Calculated properties

Calculations on NiPdSe$_{4}$ (space group P2/m, monoclinic) with r2SCAN+rVV10 yield a density of states at the Fermi level of 0.43 per eV per atom. With DFT (r2SCAN), we obtain for ZrPd$_{5}$In$_{4}$ (space group P4/mmm, tetragonal) a density of states at the Fermi level of 0.39 per eV per atom. With r2SCAN+rVV10, we obtain for YbPo (space group Fm$\bar{3}$m, cubic) a density of states at the Fermi level of 0.28 per eV per atom. Calculations on Y3ZrN4 (space group Cmmm) with DFT (r2SCAN) yield a density of states at the Fermi level of 0.15 per eV per atom.